Computed values

Ti4Ga2CN (No. 164), titanium-site lead (next to 3 C), 1/16 substitution | AM05 (remark: doubtful: it includes the strain energy of another functional's geometry) | substitutional energy: 5.3 eV